First-principles data

Calculations on a Si vacancy near the interface of Si3N4 on Si(001) (9.3 Å into the Si from interface 1, at a site bonded to 4 Si) with HSE (remark: one site in one model; the defect moves or rebonds away from this site; the carrier is trapped on other atoms nearby; this method missed its lab check; includes rebonding) yield a vertical level above valence band of Si (charge -1 to -2) of 1.28 eV, a relaxation energy after the vertical transition (charge -1 to -2) of 0.27 eV, a vertical level above valence band of Si (charge -2 to -1) of 0.77 eV, a relaxation energy after the vertical transition (charge -2 to -1) of 0.23 eV and a mass-weighted displacement ΔQ between the charge states (-1/-2) of 2.6 amu^½ Å.